First-principles data

When half-Heusler ScPtSb [F-43m] is calculated with HSE06, the computed band gap is 0.9 eV.

When BP (F-43m) is measured, the band gap is 2.0 eV (adamantine, 300 K). We ran HSE06 on zinc-blende boron monophosphide [F-43m, no. 216] and found that its computed band gap is 1.9 eV.